DFT results

At the r2SCAN+rVV10 level, Ba2N in P-3m1 shows an E_form of -0.6 eV per atom.
According to r²SCAN, Co1 I1 La3 Si3 in R3m has a volume of 25 Å3/atom.
According to r²SCAN, Al1 B2 Bi1 O6 in P63/m has a bulk modulus of 171 GPa.
At the r²SCAN level, Au1 C4 Sb1 Ta6 in Pmmn shows a volume of 14 Å3/atom.
At the NEVPT2 level, Cu6 Hg3 S12 Sb4 in R3 shows a ligand-field excitation energy to the ⁴T_1(F) state of cobalt(II) of 0.79 eV and a Co²⁺ ⁴T_1(P) band position of 2.34 eV.
At the r²SCAN level, Ag2 Al1 Zr2 in P4/mbm shows a magnetic moment per atom of 0.0 μ_B/atom.
According to r²SCAN, the Hf8 N12 Sc1 Ti1 (001) surface in P2/m has a surface energy of 1.5 J/m².
At the r2SCAN+rVV10 level, the Be1 Te2 Zn1 (110) surface in I-42d shows a valence band maximum below the vacuum level of 5.5 eV.
According to r²SCAN, Ca3 Os4 Si4 in I4/mmm has a mean specific surface energy of the Wulff polyhedron of 0.93 J/m², a percentage of total facet area from the dominant form in the equilibrium morphology of 64 %, a Wulff shape flatness of 3.72, an elongation of the Wulff shape of 1, an equilibrium crystal shape (ECS) sphericity Ψ of 0.70 and a formation energy of a 5 nm nanoparticle of -0.368 eV per atom.
At the r²SCAN level, Co1 Ni2 Ta1 in Pmmn shows a magnetic moment per atom of 0.0 μ_B/atom.
At the r²SCAN level, Ca1 O4 Y2 in Fd-3m shows a hydrogenic donor binding energy of 100.2 meV, an orbit radius of a donor electron in the hydrogenic model of 5.8 Å and an effective static dielectric constant seen by a point charge of 12.6.
At the r²SCAN level, Cr1 Mo7 O48 Rb7 Sb8 Tl1 in Cm shows a magnetic moment per atom of 0.0 μ_B/atom.